Task: estimate the HSE06 result for Ba2SnOS3 in Immm.
Answer: incompressibility 62 GPa

Task: estimate the PBEsol result for Cs2SnCl4Br2 in I4/mmm.
Answer: incompressibility 11 GPa